Calculations on rhombohedral KYIn₂Cl₆ in R3 (R3 ordered phase, 60% dissimilar pairs) with r2SCAN (remark: doubtful: a label or description may not fit the structure that was computed) yield a relative energy vs. the R3 ordering with 100% heteroatomic pairs of 10.37 meV per atom.

Calculations on monoclinic TiSnS₂Se₂ in Cm ([010] axis strained by -2.4%, remaining dimensions unchanged) with TM yield an electronic density of states near the Fermi level (within about 0.2 eV) of 0.193 states/eV per atom.

Calculations on tetragonal AlRuNi₂C in P4/mmm with optB86b-vdW yield an electronic density of states near the Fermi level (within about 0.2 eV) of 0.499 states/eV per atom.

Calculations on orthorhombic Cd₂PtSn in Cmc2₁ with PBEsol yield an electronic density of states near the Fermi level (within about 0.2 eV) of 0.351 states/eV per atom.